Simulation summary

## orthorhombic Nb₂V₃Tl (space group No. 38)
HSE06 results
volume: 16.3 Å³ per atom

## orthorhombic NbRu₅ (space group No. 65)
PET-OMat-S (machine-learned potential) results
volume: 14.6 Å³ per atom

## A15 W3Si (space group Pm-3n)
AM05 results
volume: 14.7 Å³ per atom

## trigonal ordered SnTe₀.₂₅S₁.₇₅ (space group No. 156)
PET-OMat-S+D3(BJ) (machine-learned potential) results
volume: 24.0 Å³ per atom